Calculated properties

Task: estimate the r²SCAN+rVV10 result for tetragonal (P42/nmc) HfO2 with La on 6.25% of the cation sites and H on 3.12% of the anion sites (stress-free, one quasi-random Hf30La2O62H2 cell) (remark: the tetragonal cell is distorted, and is tetragonal only on average).
Answer: effective coordination number of H 2.4 and mean bond length of H 2.076 Å

Q: What does r²SCAN+rVV10 give for antipolar orthorhombic (Pbca) HfO2 with N on 1.56% of the anion sites and H on 1.56% of the anion sites (no applied stress or strain, modeled with a Hf$_{32}$O$_{62}$NH cell)?
A: The effective coordination number of H is 2.8 and the mean bond length of H is 2.157 Å.